Q: What does PBEsol on r²SCAN+rVV10 geometries give for a free-standing (-111) film of 6 cation layers cut from monoclinic (P21/c) Hf0.5Zr0.5O2 (Hf and Zr in alternate planes, with 2 H2O taken up on each face, doped with 1 Si for Hf per 44 Å² cell, dopants in the outermost cation layer at the face with the higher vacuum level before doping) (remark: the same calculation in r2SCAN+rVV10 missed its lab check; includes a lasting rearrangement of the host)?
A: The Si segregation energy relative to the slab centre (negative if favourable) is -1.343 eV per Si.

Task: estimate the LDA on r²SCAN+rVV10 geometries result for an unsupported (-111) nanosheet comprising 6 cationic layers of m-ZrO2 (P21/c) (2x1 cell, bare film, Si-doped at 1 Zr sites, cell area 89 Å², dopants in the 2nd cation layer) (remark: the same calculation in r2SCAN+rVV10 missed its lab check).
Answer: Si segregation energy relative to the slab centre (negative if favourable) -0.216 eV per Si

Q: What does PBEsol on r²SCAN+rVV10 geometries give for a free-standing TiO2(110) thin film (rutile, P42/mnm, 6 cation layers) (2×1 lateral cell (38 Å²), no adsorbates, 1 substitutional Si at Ti sites, dopants in cation layer 1 from the surface) (remark: the same calculation in r2SCAN+rVV10 missed its lab check)?
A: The Si segregation energy relative to the slab centre (negative if favourable) is -0.042 eV per Si.